{"compound": "TaTeF2", "space_group": "P4/mmm, #123", "method": "LDA+U", "density of states within about 0.2 eV of the Fermi energy [states/eV per atom]": 0.515, "average v_F [10⁵ m/s]": 5.002}
{"compound": "ordered In0.25Ga0.75Se0.75S0.25", "space_group": "P3m1, #156", "method": "SevenNet-l3i5+D3(BJ) (machine-learned potential)", "volume per atom [Å3/atom]": 25.1}
{"compound": "MnCoPtNi", "space_group": "Pmmm, #47", "method": "PBE", "volume per atom [Å3/atom]": 12.7}
{"compound": "NiB", "space_group": "Cmcm", "system": "+0.75% uniaxial strain along [001]", "method": "PBEsol", "remark": "without LO-TO splitting", "highest optical phonon frequency at Γ [cm-1]": 774}